hybrid DFT (HSE06) gives Ga2Sb2Te5Se in P1 a computed direct gap E_g,dir of 1.560 eV. PET-OMat-S (machine-learned potential) gives Mn2SiGe in P21 (remark: without LO-TO splitting) a maximum zone-center phonon frequency (no LO-TO splitting) of 404 1/cm. DFT (PBEsol) gives Hf3TiO8 in R-3m (at 16 GPa) a m_h* (harmonic average over directions) of 0.733 mₑ. DFT (PBEsol) gives Li2MnBr5 in Cm a V/N of 26.0 Å3/atom. SCAN gives Ca2Zn6SiGe in Amm2 an electronic DOS in a window of about ±0.2 eV centered on the Fermi energy of 0.259 states/eV per atom. r2SCAN+D3(BJ) gives Sb6S2Se2Te5 in C2/m a lattice constant a of 21.41 Å, a unit-cell parameter b of 4.137 Å, a unit-cell edge length c of 10.48 Å, a mass density of 5.869 g cm⁻³, a mean nearest-neighbour (NN) spacing of 2.850 Å and a β (conventional cell) of 104.2 °. DFT (PBEsol) predicts that Ni2Fe3Co2 in Imm2 has a mass density of 8.859 g cm⁻³, a mean nearest-neighbour (NN) spacing of 2.447 Å, a lattice constant a of 2.484 Å, a unit-cell parameter b of 3.446 Å, a unit-cell edge length c of 17.64 Å and a ⟨d⟩ from the Ni site to its 8 NNs of 2.470 Å. r2SCAN+rVV10 gives ZrTi3Se8 in R-3m a V/N of 23.7 Å3/atom.